DFT results

crystal	symmetry	case	method	remark	magnetic moment [Bohr magnetons per atom]	experiment
NiRh2Ge	Fm-3m, cubic	(110) face, slab thickness = 6.2 Å	vdW-DF-C09	-	0.3	-
NaLiMnI2Br2	C2	-	vdW-DF-C09	-	0.7	-
La3Ir	-	(100) film, about 11 Å thick, with Ce for the outermost La	GGA-PBEsol	-	0.1	-
AlNiCo2	I-4m2, tetragonal	(100) face, slab thickness = 3.6 Å	PBEsol+SOC	-	0.8	-
Ni3Pd4Co	P3m1, trigonal	-	r²SCAN	-	0.7	-
Ta5Fe	P4/mmm	(101) surface, 12.1 Å film	mBEEF	-	0.1	-
PtCoNi6	P-6m2, hexagonal	-	HSE12s	doubtful: the cell isn't fully relaxed	1.2	-
NiIrSr2O6	I4/m, tetragonal	(100) face, slab thickness = 5.5 Å	r2SCAN+rVV10	-	0.3	-
LaRu2Sb2	-	(101) film, about 8 Å thick (on the ordered crystal's own axes), with As for the outermost Sb	MS0	-	0.2	-
Pt2CoW	I4/mmm, tetragonal	(100) face, slab thickness = 7.5 Å	BEEF-vdW	-	0.3	-
Cr3WTi2	P4/mmm, tetragonal	-	rev-vdW-DF2	-	0.2	-
rock-salt plutonium arsenide	-	-	GGA-PBEsol	-	2.5	saturation moment per atom 0.335 μB
Sn3FeCa	I4mm, tetragonal	(100) face, slab thickness = 9.4 Å	GGA-PBEsol	doubtful: the cells may differ in a second way, such as a distortion that only some of them made, so their differences needn't come from the stated change	0.3	-
V2Fe5	I4/mmm	-	GGA-PBEsol	-	1.3	-
Fe2Co3Pt4	C2/m	(001) surface, 7.5 Å film	GGA-PBEsol	-	1.5	-
ordered Hf0.5Ti0.5NbO4	Cmm2, orthorhombic	-	HSE	-	0.2	-
Pt3CoFe4	I4/mmm, tetragonal	(100) face, slab thickness = 7.5 Å	HISS	doubtful: the cells may be in different spin or electronic states, so their differences needn't come from the stated change	2.1	-
Fe5Ni6Cu	Cmmm	(010) surface, 10.5 Å film	r²SCAN	-	1.6	-
Al5Co4Ru	-	(101) surface slab, t_film ≈ 11 Å, surface ∥ parent {510}_cubic, outermost Al → Ge	GGA-PBEsol	-	0.1	-
Co4Ni	Immm	-	HSE	-	1.7	-
GaZnPdIr2FeTi2	I212121, orthorhombic	-	HSE	-	0.2	-
Ni2Mn	I41/amd, tetragonal	(001) face, slab thickness = 10.8 Å	r2SCAN+rVV10	-	1.7	-
NiFe2Mn	P4mm, tetragonal	(110) face, slab thickness = 5.2 Å	HSE	-	2.7	-
Co5NiPt2	Amm2	-	r²SCAN	-	1.4	-
SnCoRuMn	F-43m, cubic	-	r²SCAN	-	1.1	-
PuK2Cl6	C2/m, monoclinic	-	r²SCAN	-	0.4	-
CrRaS2	-	(001) surface slab, thickness ≈ 9 Å, indices referred to the ordered cell, Se substituted for the outermost S	HSE	-	1.0	-
CoNi3Cu3	Imm2	-	vdW-DF	-	0.4	-
Ir2CaO6	P-31m, trigonal	(10-11) face, slab thickness = 13.2 Å	r²SCAN	doubtful	0.2	-
CrRh2	-	(10-10) film, about 12 Å thick, with Pt for the outermost Rh	GGA-PBEsol	-	0.2	-
BaSrCuSi2O7	P21	-	r2SCAN-L	-	0.1	-
MnLiF4	P21/c, monoclinic	(010) face, slab thickness = 4.6 Å	GGA-PBEsol	-	0.7	-